{"formula": "S substituting for Sc at the Σ11 (113)[1-10] symmetric tilt grain boundary in L12 Al3Sc", "case": "boundary loaded with 1.81 solute atoms per nm²", "xc": "r2SCAN", "shortest S–Al interatomic distance [Å]": 2.34, "shortest S–Sc interatomic distance [Å]": 2.44, "solute-induced expansion normal to the boundary (relative to the clean boundary) [Å]": -0.01}